crystal	symmetry	case	functional	remark	result
La4C3	I-43d	-	r²SCAN	-	lowest zone-centre optic mode frequency (negative when imaginary) -66.61 cm⁻¹
intermetallic Ir3RhCu	#8	-	r²SCAN	-	mean nearest-neighbour (NN) distance of iridium for a coordination number of 12 2.682 Å; mean nearest-neighbour (NN) distance of rhodium for a coordination number of 12 2.684 Å
vanadium ruthenium oxide VRu3O8	#71	-	r²SCAN	-	electronic density of states near the Fermi level (within about 0.4 eV) 0.527 states/eV per atom
VPd2Cu	P4/mmm	-	PBEsol	-	lowest zone-centre optic mode frequency (negative when imaginary) 108.8 cm⁻¹; phonon-induced electrical resistivity parallel to the basal plane at 300 K 20.23 μΩ cm; ρc (phonon-limited, 300 K) 23.66 μΩ cm; electron MFP at 300 K 4.707 nm
Pt3Si	I4/mcm	-	optPBE-vdW	-	volume 15.3 A^3/atom
hafnium zirconium oxide Hf5ZrO6	#174	-	MACE-MPA-0 (machine-learned potential)	-	volume 12.8 A^3/atom
barium titanium niobium oxide Ba2TiNbO6	#225	at 2 GPa	PBEsol	-	electronic density of states near the Fermi level (within about 0.2 eV) 0.205 states/eV per atom
intermetallic MoRe8	#139	-	vdW-DF-cx	-	electronic density of states near the Fermi level (within about 0.2 eV) 1.044 states/eV per atom
AsIn6P4Sb	#156	-	PET-OMAD-S (machine-learned potential)	-	heat of formation -0.15 eV/atom
HgSe3TeZn3	#156	-	LDA	doubtful: it includes the strain energy of another functional's geometry	heat of formation -0.42 eV/atom
intermetallic ZnRh2In	#225	-	SG4	without LO-TO splitting	ω_max(Γ) 213 cm⁻¹
magnesium gold oxide MgAu2O4	#88	-	PBEsol	doubtful: the cell is unstable against strain in DFT	C11 228.0 GPa; C12 66.21 GPa; C13 60.22 GPa; C33 160.3 GPa; C44 48.85 GPa
Sc3SeS	P2/m	on the lattice of In3SeS	SevenNet-0 (machine-learned potential)	without LO-TO splitting	ω_max(Γ) 289 cm⁻¹
Br3CdI3Sn2	#8	-	HSE06	doubtful: it includes the strain energy of another functional's geometry	formation energy referenced to the C2/m phases of CdSn2I6 and CdSn2Br6 10.95 meV per atom
BaAl2S2Se2	Cccm	-	PET-OMAD-S (machine-learned potential)	without LO-TO splitting	ω_max(Γ) 467 cm⁻¹
Mg2AgAlSe4	I-42m	+2.4% biaxial strain in the (001) plane, other dimensions held	LDA	-	strain energy per atom 10.29 meV per atom; average in-plane normal stress (+ tensile, − compressive) 2.726 GPa